crystal; space group; system; method; margin from the conduction edge up to the lowest empty d level by G0W0 from r2SCAN [eV]
MgV2O5; Cmcm; start: r²SCAN; spin-polarised G0W0 from r²SCAN; 0.00
MgFeGaO4; Imma; start: r²SCAN; spin-polarised G0W0 from r²SCAN; 0.00
Mg2AlCr3S8; R-3m; start: r²SCAN; spin-polarised G0W0 from r²SCAN; 0.00